DFT results

r2SCAN with HSE06's shift gives amorphous Si22Te78 (remark: a learned potential made the glass; this method failed a lab check: Tauc gap, between like materials) a theoretical Tauc gap of 0.941 eV.

r2SCAN+rVV10 gives a-BSiOx (B:Si = 53:47) (remark: a learned potential made the glass) a longitudinal speed of sound of 4.63 km/s and a transverse speed of sound of 2.72 km/s.